Simulation summary

Zn4Ag4Ba3 [Immm] by r2SCAN → colour parameter L* 86, CIELAB a* 1, b* value 0.00, chroma in the CIE L*a*b* colour space 1
LiZnGaF6 [P42nm] by r2SCAN → average Bader charge of Li 0.92 e, average Bader charge of Zn 1.54 e, average Bader charge of Ga 2.21 e, average Bader charge of F -0.78 e
C17H17NO2S [P2_1] by r²SCAN+rVV10 → electron effective mass 3.30 m_e
InLa3Ge2 [Immm] by r2SCAN → number of electrons in occupied 5p states per In atom 1.8, normalized first moment of the occupied In 5p projected density of states about EF -1.86 eV, number of electrons in occupied 4s states per Ge atom 1.4, normalized first moment of the occupied Ge 4s projected density of states about EF -7.88 eV, number of electrons in occupied 4p states per Ge atom 2.9, normalized first moment of the occupied Ge 4p projected density of states about EF -1.59 eV
C2H6N2S [P-1] by r²SCAN+rVV10 → E_hull 81 meV atom⁻¹, cohesive energy (E_coh) 4.04 eV/atom, density ρ 1.42 g/cm3
BaP [P-62m] by r²SCAN+rVV10 shifted to the HSE06 gap → calculated blueshift of the absorption onset from the bandgap 0.41 eV, photon energy at which the direct absorption coefficient reaches 10 μm⁻¹ 1.85 eV, coefficient of direct absorption for 589 nm light 21 per μm, ideal solar cell efficiency η (thickness L = 0.5 μm, direct absorption) 22.1 %
GaCu2SrSe4 [I-42m] by r2SCAN → colour parameter L* 55, CIELAB a* 6, b* value -9, chroma in the CIE L*a*b* colour space 11
Al8Cu4Eu [I4/mmm] by r2SCAN → ⟨V_Bader⟩(Eu) 18.3 Å³, ⟨V_Bader⟩(Cu) 18.2 Å³, ⟨V_Bader⟩(Al) 13.3 Å³
NaCr3V2Se8 [C2/m] by r2SCAN → number of electrons in occupied 3d states per Cr atom 4.7, band center ε_3d − E_VBM of occupied Cr states -2.32 eV, number of electrons in occupied 3d states per V atom 3.7, band center ε_3d − E_VBM of occupied V states -1.84 eV, number of electrons in occupied 4p states per Se atom 4.7, band center ε_4p − E_VBM of occupied Se states -3.10 eV
ScMgHfAg [P4mm] by r2SCAN → B0 74 GPa
C4H6FKN2O6S [P-1] by r²SCAN+rVV10 shifted to the HSE06 gap → n∞ 1.62, optical permittivity ε_opt 2.62, index of refraction n for 589 nm light 1.64, long-wavelength Δn 0.185, Δn(589 nm) 0.197, Abbe number (νd) 52
LaCa4Te5 [I4/mmm] by r²SCAN+rVV10 → colour parameter L* 50, CIELAB a* 1, b* value -11, chroma in the CIE L*a*b* colour space 11